Fe2PtPd4Ni5 (Pm) by PBEsol => minimum distance from Pd to its nearest neighbors 2.541 Å, maximum distance from Pd to its first-shell neighbors 2.787 Å
HfTi2PdNi3P4 (Pm) by r2SCAN => minimum distance from Pd to its nearest neighbors 2.365 Å, maximum distance from Pd to its first-shell neighbors 3.028 Å
Pd3Se7TaTe (Pm, monoclinic) by r²SCAN+D3(BJ) => minimum distance from Pd to its nearest neighbors 2.483 Å
CoPd2Sn4 (C2/m, monoclinic) by r2SCAN => minimum distance from Pd to its nearest neighbors 2.695 Å, maximum distance from Pd to its first-shell neighbors 3.371 Å